Calculated properties

With G0W0@ωB97X-D3(BJ)//ωB97X-D3(BJ), we obtain for gaseous LaCl2Br (name: bromodichlorolanthanum) (remark: not checked against measurements) a binding energy of occupied level 7 (counted from the highest, with levels of like energy grouped) of 22.8 eV, a binding energy of occupied level 8 (counted from the highest, with levels of like energy grouped) of 23.3 eV, a binding energy of occupied level 9 (counted from the highest, with levels of like energy grouped) of 23.8 eV, a binding energy of occupied level 10 (counted from the highest, with levels of like energy grouped) of 27.6 eV and a binding energy of occupied level 11 (counted from the highest, with levels of like energy grouped) of 27.7 eV.

With G0W0@ωB97X-D3(BJ)//ωB97X-D3(BJ), we obtain for gaseous GeH(NH2)3 (name: triaminogermane) a binding energy of occupied level 7 (counted from the highest, with levels of like energy grouped) of 16.2 eV, a binding energy of occupied level 8 (counted from the highest, with levels of like energy grouped) of 16.6 eV and a binding energy of occupied level 9 (counted from the highest, with levels of like energy grouped) of 18.1 eV.

Calculations on gaseous IrH2F (name: fluorodihydridoiridium) with G0W0@ωB97X-D3(BJ)//ωB97X-D3(BJ) (remark: not checked against measurements) yield a binding energy of occupied level 7 (counted from the highest, with levels of like energy grouped) of 35.2 eV.

With G0W0@ωB97X-D3(BJ)//ωB97X-D3(BJ), we obtain for gaseous WCl5(py) (name: pentachloro(pyridine)tungsten) (remark: not checked against measurements) a binding energy of occupied level 7 (counted from the highest, with levels of like energy grouped) of 11.6 eV, a binding energy of occupied level 8 (counted from the highest, with levels of like energy grouped) of 12.4 eV, a binding energy of occupied level 9 (counted from the highest, with levels of like energy grouped) of 12.5 eV, a binding energy of occupied level 10 (counted from the highest, with levels of like energy grouped) of 12.7 eV, a binding energy of occupied level 11 (counted from the highest, with levels of like energy grouped) of 13.1 eV and a binding energy of occupied level 12 (counted from the highest, with levels of like energy grouped) of 13.2 eV.

Calculations on gaseous SiMe2(NiPr2) (name: (diisopropylamido)dimethylsilicon) with G0W0@ωB97X-D3(BJ)//ωB97X-D3(BJ) (remark: not checked against measurements) yield a binding energy of occupied level 7 (counted from the highest, with levels of like energy grouped) of 11.8 eV, a binding energy of occupied level 8 (counted from the highest, with levels of like energy grouped) of 12.1 eV, a binding energy of occupied level 9 (counted from the highest, with levels of like energy grouped) of 12.6 eV, a binding energy of occupied level 10 (counted from the highest, with levels of like energy grouped) of 12.8 eV, a binding energy of occupied level 11 (counted from the highest, with levels of like energy grouped) of 13.5 eV and a binding energy of occupied level 12 (counted from the highest, with levels of like energy grouped) of 13.8 eV.

Calculations on gaseous Ge(MeCp)2 (name: bis(methylcyclopentadienyl)germanium) with G0W0@ωB97X-D3(BJ)//ωB97X-D3(BJ) yield a binding energy of occupied level 7 (counted from the highest, with levels of like energy grouped) of 12.8 eV, a binding energy of occupied level 8 (counted from the highest, with levels of like energy grouped) of 13.2 eV, a binding energy of occupied level 9 (counted from the highest, with levels of like energy grouped) of 13.4 eV, a binding energy of occupied level 10 (counted from the highest, with levels of like energy grouped) of 14.4 eV, a binding energy of occupied level 11 (counted from the highest, with levels of like energy grouped) of 16.1 eV and a binding energy of occupied level 12 (counted from the highest, with levels of like energy grouped) of 16.4 eV.

With G0W0@ωB97X-D3(BJ)//ωB97X-D3(BJ), we obtain for gaseous SiCl(NHMe) (name: chloro(methylamido)silicon) a binding energy of occupied level 7 (counted from the highest, with levels of like energy grouped) of 15.6 eV, a binding energy of occupied level 8 (counted from the highest, with levels of like energy grouped) of 16.2 eV and a binding energy of occupied level 9 (counted from the highest, with levels of like energy grouped) of 17.9 eV.

Calculations on gaseous RhCp(OH2) (name: aqua(cyclopentadienyl)rhodium) with G0W0@ωB97X-D3(BJ)//ωB97X-D3(BJ) (remark: not checked against measurements) yield a binding energy of occupied level 7 (counted from the highest, with levels of like energy grouped) of 9.8 eV, a binding energy of occupied level 8 (counted from the highest, with levels of like energy grouped) of 12.4 eV, a binding energy of occupied level 9 (counted from the highest, with levels of like energy grouped) of 12.5 eV, a binding energy of occupied level 10 (counted from the highest, with levels of like energy grouped) of 12.8 eV, a binding energy of occupied level 11 (counted from the highest, with levels of like energy grouped) of 13.2 eV and a binding energy of occupied level 12 (counted from the highest, with levels of like energy grouped) of 14.2 eV.

Calculations on gaseous Ni(O2CH)2 (name: bis(formato)nickel) with G0W0@ωB97X-D3(BJ)//ωB97X-D3(BJ) (remark: not checked against measurements; a ground state's spin is unsure) yield a binding energy of occupied level 7 (counted from the highest, with levels of like energy grouped) of 12.3 eV, a binding energy of occupied level 8 (counted from the highest, with levels of like energy grouped) of 12.3 eV, a binding energy of occupied level 9 (counted from the highest, with levels of like energy grouped) of 12.6 eV, a binding energy of occupied level 10 (counted from the highest, with levels of like energy grouped) of 12.9 eV, a binding energy of occupied level 11 (counted from the highest, with levels of like energy grouped) of 13.1 eV and a binding energy of occupied level 12 (counted from the highest, with levels of like energy grouped) of 13.4 eV.

Calculations on gaseous W(CO)5(OH2) (name: aquapentacarbonyltungsten) with G0W0@ωB97X-D3(BJ)//ωB97X-D3(BJ) (remark: not checked against measurements) yield a binding energy of occupied level 7 (counted from the highest, with levels of like energy grouped) of 15.6 eV, a binding energy of occupied level 8 (counted from the highest, with levels of like energy grouped) of 16.3 eV, a binding energy of occupied level 9 (counted from the highest, with levels of like energy grouped) of 17.0 eV, a binding energy of occupied level 10 (counted from the highest, with levels of like energy grouped) of 17.8 eV, a binding energy of occupied level 11 (counted from the highest, with levels of like energy grouped) of 18.5 eV and a binding energy of occupied level 12 (counted from the highest, with levels of like energy grouped) of 19.0 eV.

With G0W0@ωB97X-D3(BJ)//ωB97X-D3(BJ), we obtain for gaseous Me2SO2 (name: dimethyl sulfone) a binding energy of occupied level 7 (counted from the highest, with levels of like energy grouped) of 15.5 eV, a binding energy of occupied level 8 (counted from the highest, with levels of like energy grouped) of 15.7 eV, a binding energy of occupied level 9 (counted from the highest, with levels of like energy grouped) of 16.7 eV, a binding energy of occupied level 10 (counted from the highest, with levels of like energy grouped) of 17.2 eV and a binding energy of occupied level 11 (counted from the highest, with levels of like energy grouped) of 19.8 eV.

With G0W0@ωB97X-D3(BJ)//ωB97X-D3(BJ), we obtain for gaseous GeMe3 (name: trimethylgermanium) (remark: not checked against measurements) a binding energy of occupied level 7 (counted from the highest, with levels of like energy grouped) of 16.1 eV, a binding energy of occupied level 8 (counted from the highest, with levels of like energy grouped) of 22.0 eV and a binding energy of occupied level 9 (counted from the highest, with levels of like energy grouped) of 22.8 eV.

Calculations on gaseous HfCl(NH2) (name: amidochlorohafnium) with G0W0@ωB97X-D3(BJ)//ωB97X-D3(BJ) (remark: not checked against measurements; the spin-orbit correction may lower a closed shell slightly too much) yield a binding energy of occupied level 7 (counted from the highest, with levels of like energy grouped) of 24.2 eV and a binding energy of occupied level 8 (counted from the highest, with levels of like energy grouped) of 26.4 eV.

With G0W0@ωB97X-D3(BJ)//ωB97X-D3(BJ), we obtain for gaseous Sn(nBu)Cl2 (name: butyldichlorotin) (remark: not checked against measurements) a binding energy of occupied level 7 (counted from the highest, with levels of like energy grouped) of 12.0 eV, a binding energy of occupied level 8 (counted from the highest, with levels of like energy grouped) of 12.2 eV, a binding energy of occupied level 9 (counted from the highest, with levels of like energy grouped) of 12.2 eV, a binding energy of occupied level 10 (counted from the highest, with levels of like energy grouped) of 12.7 eV, a binding energy of occupied level 11 (counted from the highest, with levels of like energy grouped) of 12.7 eV and a binding energy of occupied level 12 (counted from the highest, with levels of like energy grouped) of 14.0 eV.

Calculations on gaseous HfCl3(OH) (name: trichloro(hydroxo)hafnium) with G0W0@ωB97X-D3(BJ)//ωB97X-D3(BJ) (remark: not checked against measurements) yield a binding energy of occupied level 7 (counted from the highest, with levels of like energy grouped) of 13.8 eV, a binding energy of occupied level 8 (counted from the highest, with levels of like energy grouped) of 18.3 eV, a binding energy of occupied level 9 (counted from the highest, with levels of like energy grouped) of 24.7 eV and a binding energy of occupied level 10 (counted from the highest, with levels of like energy grouped) of 31.4 eV.

With G0W0@ωB97X-D3(BJ)//ωB97X-D3(BJ), we obtain for gaseous IO (name: iodine monoxide) (remark: not checked against measurements) a binding energy of occupied level 7 (counted from the highest, with levels of like energy grouped) of 13.9 eV, a binding energy of occupied level 8 (counted from the highest, with levels of like energy grouped) of 14.4 eV, a binding energy of occupied level 9 (counted from the highest, with levels of like energy grouped) of 21.2 eV, a binding energy of occupied level 10 (counted from the highest, with levels of like energy grouped) of 21.9 eV, a binding energy of occupied level 11 (counted from the highest, with levels of like energy grouped) of 29.4 eV and a binding energy of occupied level 12 (counted from the highest, with levels of like energy grouped) of 30.8 eV.

Calculations on gaseous Zr(OMe)2 (name: dimethoxozirconium) with G0W0@ωB97X-D3(BJ)//ωB97X-D3(BJ) (remark: not checked against measurements; a ground state's spin is unsure; spin-contaminated) yield a binding energy of occupied level 7 (counted from the highest, with levels of like energy grouped) of 15.8 eV, a binding energy of occupied level 8 (counted from the highest, with levels of like energy grouped) of 22.0 eV, a binding energy of occupied level 9 (counted from the highest, with levels of like energy grouped) of 30.0 eV, a binding energy of occupied level 10 (counted from the highest, with levels of like energy grouped) of 36.8 eV and a binding energy of occupied level 11 (counted from the highest, with levels of like energy grouped) of 37.2 eV.

Calculations on gaseous CBr3I (name: tribromoiodomethane) with G0W0@ωB97X-D3(BJ)//ωB97X-D3(BJ) yield a binding energy of occupied level 7 (counted from the highest, with levels of like energy grouped) of 19.2 eV.

With G0W0@ωB97X-D3(BJ)//ωB97X-D3(BJ), we obtain for gaseous MoF5Cl (name: chloropentafluoromolybdenum) (remark: not checked against measurements) a binding energy of occupied level 7 (counted from the highest, with levels of like energy grouped) of 18.1 eV, a binding energy of occupied level 8 (counted from the highest, with levels of like energy grouped) of 18.5 eV, a binding energy of occupied level 9 (counted from the highest, with levels of like energy grouped) of 18.8 eV, a binding energy of occupied level 10 (counted from the highest, with levels of like energy grouped) of 19.4 eV, a binding energy of occupied level 11 (counted from the highest, with levels of like energy grouped) of 26.2 eV and a binding energy of occupied level 12 (counted from the highest, with levels of like energy grouped) of 36.8 eV.

Calculations on gaseous MeOCH2CH2OMe (name: 1,2-dimethoxyethane) with G0W0@ωB97X-D3(BJ)//ωB97X-D3(BJ) yield a binding energy of occupied level 7 (counted from the highest, with levels of like energy grouped) of 14.8 eV, a binding energy of occupied level 8 (counted from the highest, with levels of like energy grouped) of 15.2 eV, a binding energy of occupied level 9 (counted from the highest, with levels of like energy grouped) of 15.7 eV, a binding energy of occupied level 10 (counted from the highest, with levels of like energy grouped) of 16.0 eV, a binding energy of occupied level 11 (counted from the highest, with levels of like energy grouped) of 16.4 eV and a binding energy of occupied level 12 (counted from the highest, with levels of like energy grouped) of 17.0 eV.

With G0W0@ωB97X-D3(BJ)//ωB97X-D3(BJ), we obtain for gaseous GeH3(SiMe3) (name: (trimethylsilyl)germane) a binding energy of occupied level 7 (counted from the highest, with levels of like energy grouped) of 15.5 eV and a binding energy of occupied level 8 (counted from the highest, with levels of like energy grouped) of 18.2 eV.

Calculations on gaseous HfPhCl3 (name: trichloro(phenyl)hafnium) with G0W0@ωB97X-D3(BJ)//ωB97X-D3(BJ) (remark: not checked against measurements) yield a binding energy of occupied level 7 (counted from the highest, with levels of like energy grouped) of 12.9 eV, a binding energy of occupied level 8 (counted from the highest, with levels of like energy grouped) of 13.2 eV, a binding energy of occupied level 9 (counted from the highest, with levels of like energy grouped) of 13.6 eV, a binding energy of occupied level 10 (counted from the highest, with levels of like energy grouped) of 14.0 eV, a binding energy of occupied level 11 (counted from the highest, with levels of like energy grouped) of 14.8 eV and a binding energy of occupied level 12 (counted from the highest, with levels of like energy grouped) of 15.2 eV.

With G0W0@ωB97X-D3(BJ)//ωB97X-D3(BJ), we obtain for gaseous GeF3Br (name: bromotrifluorogermane) (remark: not checked against measurements) a binding energy of occupied level 7 (counted from the highest, with levels of like energy grouped) of 20.4 eV, a binding energy of occupied level 8 (counted from the highest, with levels of like energy grouped) of 26.1 eV and a binding energy of occupied level 9 (counted from the highest, with levels of like energy grouped) of 37.5 eV.

Calculations on gaseous SnF2Cl (name: chlorodifluorotin) with G0W0@ωB97X-D3(BJ)//ωB97X-D3(BJ) (remark: not checked against measurements) yield a binding energy of occupied level 7 (counted from the highest, with levels of like energy grouped) of 15.2 eV, a binding energy of occupied level 8 (counted from the highest, with levels of like energy grouped) of 15.4 eV, a binding energy of occupied level 9 (counted from the highest, with levels of like energy grouped) of 15.4 eV, a binding energy of occupied level 10 (counted from the highest, with levels of like energy grouped) of 15.9 eV, a binding energy of occupied level 11 (counted from the highest, with levels of like energy grouped) of 17.7 eV and a binding energy of occupied level 12 (counted from the highest, with levels of like energy grouped) of 18.2 eV.